{"compound": "Mo5Si3-on-Mo5Si3(110) thermal ALD (Si-terminated starting surface, MoO2Cl2 pulse, then SiH4 pulse, then H2 pulse)", "system": "doses: 10 Pa for 2 s then 100 Pa for 10 s then 100 Pa for 10 s, with 5 s purges", "method": "a mean-field microkinetic model on optB88-vdW//rev-vdW-DF2 (worse than guessing on published processes)", "remark": "this model missed its lab check; some by-products' volatility is assumed; saturation is unsure, as dense layers rebuild the surface; no growth of Mo5Si3, with solid SiO2 favoured; that may be false, as this functional puts deposition too far uphill", "net areal density of Mo atoms added per cycle at 400 °C [atoms/nm²]": 0.00, "net areal density of Si atoms added per cycle at 400 °C [atoms/nm²]": 0.00}
{"compound": "thermal ALD of MoSi2 on Si-terminated hexagonal MoSi2(10-11) from MoO2Cl2, then SiH2I2", "system": "doses: 10 Pa for 2 s then 100 Pa for 10 s, with 5 s purges", "method": "a mean-field microkinetic model on optB88-vdW//rev-vdW-DF2 (worse than guessing on published processes)", "remark": "this model missed its lab check; some by-products' volatility is assumed; saturation is unsure, as dense layers rebuild the surface; no growth of MoSi2, with solid SiO2 favoured; that may be false, as this functional puts deposition too far uphill; not yet steady", "net areal density of Mo atoms added per cycle at 200 °C [atoms/nm²]": 0.00, "net areal density of Si atoms added per cycle at 200 °C [atoms/nm²]": 0.00, "net areal density of Mo atoms added per cycle at 300 °C [atoms/nm²]": 0.00, "net areal density of Si atoms added per cycle at 300 °C [atoms/nm²]": 0.00}
{"compound": "thermal ALD of Mo2N on Mo/N-terminated β-Mo2N(001) from Mo(CO)6, then NH3, then H2", "system": "doses: 10 Pa for 2 s then 100 Pa for 10 s then 100 Pa for 10 s, with 5 s purges", "method": "a mean-field microkinetic model on optB88-vdW//rev-vdW-DF2 (worse than guessing on published processes)", "remark": "this model missed its lab check; the model lacks some of a nitride's states, so a lack of growth may be false; growth from the precursor alone may be false; the model has no sink for the precursor's carbon, so any that stays limits growth; saturation is unsure, as dense layers rebuild the surface; self-limited growth, off the film's composition, with solid C favoured; the amount may depend on the film's assumed reach", "net areal density of Mo atoms added per cycle at 200 °C [atoms/nm²]": 13, "net areal density of N atoms added per cycle at 200 °C [atoms/nm²]": 13}
{"compound": "thermal atomic layer deposition of Mo on the (111) face of molybdenum from dicarbonyl(η5-cyclopentadienyl)nitrosylmolybdenum and then H2O", "system": "doses: 10 Pa for 2 s then 100 Pa for 10 s, with 5 s purges", "method": "a mean-field microkinetic model on optB88-vdW//rev-vdW-DF2 (worse than guessing on published processes)", "remark": "this model missed its lab check; the precursor already loosens a ligand as it lands; the model has no sink for the precursor's carbon, so any that stays limits growth; saturation is unsure, as dense layers rebuild the surface; no growth of Mo, with solid C favoured; that may be false, as this functional puts deposition too far uphill", "net areal density of Mo atoms added per cycle at 100 °C [atoms/nm²]": 0.00}